DFT results

[SG4] NiAl2Cu5 (Pmmm): volume = 11.9 Å³/atom
[r2SCAN] ordered Mg0.75Hg0.25S (Pmm2): volume = 23.4 Å³/atom